Calculated properties

PtS (space group P42/mmc), (110)-plane biaxial strain: -2.4% by GFN1-xTB (tight binding) (remark: doubtful: it relaxed to a cell whose proportions differ from the given one's by over 8%) => strain energy 6.394 meV/atom, mean in-plane stress σ∥ (positive = tensile) -2.269 GPa